Ti2WPd (space group Fm-3m)
functional: Meep, on r2SCAN
contrast of the mask's dense lines: 92.5 %
mask's difference in best focus between two pitches: 11.6 nm

Ba2NiRuO6 (space group Fm-3m)
functional: Meep, on r2SCAN
contrast of the mask's dense lines: 99.8 %
mask's difference in best focus between two pitches: 12.4 nm

Mg₂ZrIr₃ (space group Cmmm)
functional: Meep, on r2SCAN
contrast of the mask's dense lines: 93.0 %
mask's difference in best focus between two pitches: 9.6 nm

fcc Pb
functional: Meep, on r2SCAN+rVV10
contrast of the mask's dense lines: 95.7 %
mask's difference in best focus between two pitches: 21.2 nm

Y₂NiGe (space group P2₁/m)
functional: Meep, on r2SCAN
contrast of the mask's dense lines: 94.1 %
mask's difference in best focus between two pitches: 8.5 nm

PbSi3 (space group P-4m2)
functional: Meep, on r2SCAN
contrast of the mask's dense lines: 91.6 %
mask's difference in best focus between two pitches: 15.1 nm

IrIn (space group Pm-3m)
functional: Meep, on r2SCAN
contrast of the mask's dense lines: 96.9 %
mask's difference in best focus between two pitches: 5.0 nm

MoIr7 (space group Fm-3m)
functional: Meep, on r2SCAN
contrast of the mask's dense lines: 92.0 %
mask's difference in best focus between two pitches: 14.4 nm